LDA run on L11 NiCu, (10-10) slab, film thickness 5.0 Å finished: electron work function = 5.08 eV
MACE-MPA-0+D3(BJ) (machine-learned potential) run on BaSnF4 (space group P4/nmm), 2D sheet, 2-layer finished: cleavage energy E_cl = 0.31 J m⁻²